At the r²SCAN level, Sr on the Ca site in CaRuZn (C2/m, no. 12) (1 in 12) shows a DOS within ~0.4 eV of E_F of 0.579 states/eV per atom.
At the TASK level, a neutral N interstitial in NpAl2 (Fd-3m) (24-atom cell) (remark: doubtful: the cells may be in different spin or electronic states, so their differences needn't come from the stated change) shows a DOS within ~0.4 eV of E_F of 0.977 states/eV per atom, a spin polarisation near the Fermi level of 52.09 %, a total spin moment per cell of 30.88 μB and a maximum site-projected spin moment of 3.924 μB.
At the rev-vdW-DF2 level, Mg2HgHf3Ti3Ag3 (Cmm2, no. 35) shows a DOS within ~0.4 eV of E_F of 0.678 states/eV per atom.
According to GGA-PBEsol, Pb on the In site in La3RuIn (R3c, no. 161) (1 in 6) has a DOS within ~0.4 eV of E_F of 0.854 states/eV per atom.
At the GGA-PBEsol level, a neutral Rh vacancy in HfRhPdSn (F-43m) (32-atom cell) shows a DOS within ~0.4 eV of E_F of 0.575 states/eV per atom.
According to r²SCAN+SOC, Au on the Pt site in ThPt4Ge12 (Im-3, no. 204) (1 in 8) has a DOS within ~0.4 eV of E_F of 0.408 states/eV per atom.
According to r²SCAN+SOC, Li on the Cu site (site 2 of 2) in PtCu3 (I4/mmm, no. 139) (1 in 24) has a DOS within ~0.4 eV of E_F of 0.374 states/eV per atom.
At the N12 level, Ge on the As site in Pd4Cu3As (I4/mmm, no. 139) (1 in 4) shows a DOS within ~0.4 eV of E_F of 0.383 states/eV per atom.